First-principles data

When Ba2MnThSe5 (Cmc21) is calculated with r2SCAN+rVV10, the formation energy is -2.0 eV per atom.